Simulation summary

compound & space group & functional & elastic constant C44 [GPa] & Poisson's ratio (Hill average) & longitudinal speed of sound in a polycrystal [km/s] & transverse speed of sound in a polycrystal [km/s] & elastic Debye temperature [K] \\
\hline
HfPdNiAl & P-6m2 & PET-OMat-S (machine-learned potential) & 52.44 & 0.331 & 4.833 & 2.431 & 323.4 \\